| Crystal | Symmetry | System | Theory | Remark | Theoretical band gap E_g [eV] |
|---|---|---|---|---|---|
| trigonal CCrMoN | P3m1 | (11-20) surface, slab thickness = 8.4 Å | LDA | doubtful | 0.00 |